First-principles data

Al2O3 [R-3c], (01-12) cleavage through a layer of substitutional Ca on Al sites, corundum-type structure, 2.05 Ca per nm² or 1 per 2 primitive cells of the plane, neutral cell, cut between atomic planes 1.35 Å apart, with O outermost on both sides; r2SCAN (remark: not checked against measurements); change in the rigid work of separation per Ca atom (from the pure crystal's) -1.23 eV; peak traction (in rigid separation) 39.5 GPa; relative change in the peak traction (from the pure crystal's) -8.4 %
a-GaZnO (Ga:Zn = 2:1), O atom (neighbours Ga at 1.80 Å (which has 4 O), Ga at 1.94 Å (5 O), Ga at 1.97 Å (3 O); 2.9 Å from the defect) at an O vacancy with one H 3.0 Å away (charge 0; as H on metal; the missing O was bonded to 2 Ga and 2 Zn; the metals nearest to the vacant site are Ga at 1.9 Å, Zn at 2.1 Å, Ga at 2.1 Å, Zn at 3.2 Å and Ga at 3.2 Å); LAK on r2SCAN geometries (remark: not checked against measurements; a learned potential made the glass; this form is never the stable one in HSE06); isotropic ¹⁷O hyperfine coupling -35.1 MHz; principal ¹⁷O hyperfine value (smallest in size) -25.5 MHz; principal ¹⁷O hyperfine value (middle in size) -25.6 MHz; principal ¹⁷O hyperfine value (largest in size) -54.1 MHz
metal-insulator-metal stack (amorphous HfO2, Ti3AlC(001) electrodes), Hf atom (bonded to 5 O at 2.04 to 2.14 Å and 1 F at 2.28 Å; bonded to the added F; 2.9 Å into the amorphous HfO2 from the electrode's outer plane) at F on O's site (1.8 Å into the amorphous HfO2 from the electrode's outer plane) in a stack; LAK ΔSCF on r2SCAN geometries (remark: atoms' shifts narrowly missed their lab check; one small model of the interface; the stack's own moments are left out; a final state screened by an electron from the metal, up to 1 eV under the poorly screened one; the oxide's binding energies are probably too high); difference of the Hf 4f binding energy from that of gaseous HfF4 (the solid's counted from the Fermi level, and the gas's from the vacuum level) -7.98 eV
a-InZnO (In:Zn = 1:3), Zn atom (bonded to 4 O; 3.66 Å from the defect) (the higher in shift of 2 such) at interstitial H (charge +1; as a hydroxyl; nearest metals Zn at 2.3 Å, Zn at 2.4 Å, Zn at 2.5 Å, Zn at 2.8 Å and In at 3.3 Å); r2SCAN (remark: not checked against measurements; a learned potential made the glass; includes a lasting rearrangement of the glass; without the cell's charged background, about 0.2 eV higher per unit of positive charge; with the core hole its sign may differ); initial-state Zn 1s binding-energy shift (relative to its element's mean in the defect-free film) -0.06 eV; initial-state Zn 1s binding-energy shift (relative to the same atom without the defect) -0.12 eV
the first transition state in the aqueous oxidation of the Si-Ge bond of SiH3-GeH3 (a cluster model of SiGe) by H2O2 with F⁻, 3 further explicit waters, etchant at 1 mol/L, its parts already together, multistep oxidation; at this point: Si-O forms and 2 H transfers; B3LYP-D4/C-PCM; Si-Ge distance (bond to the leaving group) 2.389 Å; magnitude of the imaginary frequency 158 cm-1; Si-O distance (forming bond) 2.260 Å; angle between the forming bond and the bond to the leaving group 88 degrees
Hf(NH3)Cp2Cl2 adsorbed on Hf/N-terminated HfN(100); optB88-vdW//rev-vdW-DF2 (remark: the same calculation in rev-vdW-DF2 missed its lab check; some starts fell apart, so it may be short-lived); formation energy (against Hf(s), CH4(g), HCl(g), NH3(g) and H2(g)) 4.29 eV
gas-phase SiH2Cl2 activation by RhH(PF3)3 through oxidative addition to yield RhH(SiH2Cl)Cl(PF3)3; ωB97X-D3(BJ) (remark: the path may end in a higher isomer of the product); Si-Cl distance (broken bond, in the product) 4.76 Å; Si-Cl Mayer bond order (broken bond, in the product) 0.07; Rh-Si distance (new bond in the product) 2.33 Å; Rh-Si Mayer bond order (new bond in the product) 0.91; Rh-Cl distance (new bond in the product) 2.43 Å; Rh-Cl Mayer bond order (new bond in the product) 0.79
GaN, complex formed by a Si atom occupying a Ga lattice site and a Li atom occupying a Ga lattice site, charge 0, Cs symmetry, atom: the defect's Si, with 4 N as neighbours; r2SCAN; on-site force constant (stiffest axis, with all other atoms held) 34.3 eV/Å²; on-site force constant (middle axis, with all other atoms held) 28.7 eV/Å²; on-site force constant (softest axis, with all other atoms held) 27.5 eV/Å²